Calculated properties

[r2SCAN+rVV10] LaAuTe2 in Pbcm: calculated direct gap E_g^dir = 1.08 eV, calculated E_g (with SOC) = 0.75 eV
[DFT-r2SCAN] KBa2ReN4 in P21, monoclinic: elastic modulus c44 = 29.5 GPa, elastic modulus c55 = 22.7 GPa, elastic modulus c66 = 7.2 GPa, elastic modulus c15 = 5.2 GPa, elastic modulus c25 = -12.0 GPa, elastic modulus c35 = -8.9 GPa